crystal, system, theory, remark, N dopant solution energy vs. HF and NH₃ taken in and H₂O expelled [eV per N], magnitude of the dopant-induced change in the vacuum potential step across the slab [eV]
a free-standing (-111) film of 6 cation layers cut from monoclinic (P21/c) Hf0.5Zr0.5O2, "Hf and Zr in alternate planes, bare, doped with 1 N for O and 1 F for O per 44 Å² cell, dopants in the middle layers", PBEsol on r²SCAN+rVV10 geometries, not checked against measurements, 1.576, 0.13
polar o-phase (Pca21) HfO₂ (100) film with 6 layers of metal ions and vacuum on both sides, "polar axis c, 1×2 cell, bare, doped with 1 N for O and 1 F for O per 51 Å² cell, dopants in the middle layers", r²SCAN on r²SCAN+rVV10 geometries, not checked against measurements; the doped film is only metastable, 2.041, 0.11